DFT results

Formula & Symmetry & System & Functional & Remark & Result & experiment \\
\hline
tetragonal yttrium oxychloride & P4/nmm, no. 129 & +3.38% shear strain between [001] and [100] & PBE & - & mean distance to the nearest neighbour 2.509 Å; shortest distance from O to its first shell of neighbours 2.248 Å; longest distance from O to its first shell of neighbours 2.252 Å & - \\
TiSiN2O & Cc, no. 9 & +2.4% biaxial strain in the (001) plane, other dimensions held & HSE06+D3(BJ) & - & theoretical smallest direct gap 3.583 eV & - \\
calcium nickel tungsten oxide Ca2NiWO6 & Fm-3m, no. 225 & - & PBEsol & - & density 6.011 g/cm³; mean distance to the nearest neighbour 2.077 Å; lattice constant a 7.734 Å; mean distance from the Ca site to its 12 nearest neighbours 2.735 Å & - \\
MgSnSiGeN4 & Cm, no. 8 & +2% biaxial strain in the (001) plane, other dimensions held & PBEsol & doubtful & hole mass (harmonic mean over directions) 0.640 m_e & - \\
wurtzite GaN & P63mc & +2.4% biaxial strain in the (11-20) plane & PBE & - & energy relative to the unstrained cell 15.31 meV/atom; mean in-plane stress, positive in tension 8.341 GPa & - \\
BaSnZr2O6 & I-42m & - & PBEsol & without LO-TO splitting & highest zone-center phonon 777 cm⁻¹ & - \\
beta-quartz silica & - & - & non-SCC DFTB (tight binding) & - & energy relative to the P6422 structure 0.00 meV/atom & - \\
Nb3Ta3C4N2 & Pm, no. 6 & - & r2SCAN & - & density of states within about 0.4 eV of the Fermi level 0.398 states/eV per atom & - \\
intermetallic FeMnNi & P3m1, no. 156 & - & SCAN & doubtful: it includes the strain energy of another functional's geometry & formation energy 0.36 eV per atom & - \\
WMoS2Se2 & P-6m2, no. 187 & - & LDA & doubtful: it includes the strain energy of another functional's geometry & formation energy -0.87 eV per atom & - \\
Sr3Hf3Al16 & C2/m & -3% biaxial strain in the (001) plane, other dimensions held & PET-OMAD-S (machine-learned potential) & - & energy relative to the unstrained cell 21.38 meV/atom; mean in-plane stress, positive in tension -6.091 GPa & - \\
MgAgN & F-43m & - & PBEsol & - & formation energy 0.17 eV per atom & - \\
OsPSb & Pmn21, no. 31 & on the lattice of OsPAs & PBE & - & theoretical smallest direct gap 1.146 eV & - \\
intermetallic Fe2Co2PtNi3 & P4mm, no. 99 & -1% uniaxial strain along [001] & EAM (force field) & - & volume 11.4 Å³ per atom & - \\
PtPdSi2 & Cc & - & PBE & - & volume 15.2 Å³ per atom & - \\
TiS2 (titanium disulfide) & P-3m1, no. 164 & on the lattice of TiSe2 & HSE06 & - & theoretical band gap 0.86 eV & unstrained TiS2 (P-3m1): band gap 0.2 eV (approximate, degenerate semiconductor) \\